Simulation summary

PET-OMat-S (machine-learned potential) gives Hf2ZrSnO8 (P1) (+2.4% [001] uniaxial strain) an energy relative to the unstrained cell of 4.002 meV/atom and a uniaxial stress, positive in tension of 3.791 GPa.

MACE-MPA-0 (machine-learned potential) gives B27 titanium monosilicide (uniaxial [100] strain of -3%, laterally clamped) an energy relative to the unstrained cell of 9.026 meV/atom and a uniaxial stress, positive in tension of -6.779 GPa.